DFT results

We ran harmonic transition-state theory on RPBE//rev-vdW-DF2 on the reaction Ru(Me-amd)2(CO)2* → Ru(Me-amd)2(CO)* + CO* on Ru(0001) precovered with 3.8 NH per nm² (1.59 nm² cell, Me-amd: N,N'-dimethylacetamidinate) (remark: may be too fast, as any rise to the separated fragments isn't counted) and found that its decadic logarithm of the reactive sticking coefficient at 300 °C in the absence of blocking by the layer is -19.7. We ran harmonic transition-state theory on rev-vdW-DF2 on the splitting of surface-bound H2O into surface-bound OH and H on the iridium (211) surface already carrying 1.6 cyclopentadienyl ligands per square nanometer (1.82 nm² of surface per periodic cell) (remark: this method missed its lab check on clean surfaces' barriers; any barrier to entering the layer is left out) and found that its decadic logarithm of the reactive sticking coefficient at 300 °C in the absence of blocking by the layer is -1.1. When the elementary step MoCl5* → MoCl4* + Cl* on Cl-covered Mo(321) with 7.2 preadsorbed Cl atoms per nm² (1.11 nm² of surface per periodic cell) is calculated with harmonic transition-state theory on r2SCAN+rVV10//rev-vdW-DF2 (remark: the same calculation in rev-vdW-DF2 missed its lab check on clean surfaces' barriers; the barrier may be too high, as the path starts above the reactants' lowest state; the layer rearranges into a higher form than its reference, and a lower one may exist; any barrier to entering the layer is left out; no saddle was found on the path), the decadic logarithm of the reactive sticking coefficient at 300 °C in the absence of blocking by the layer is 0.0.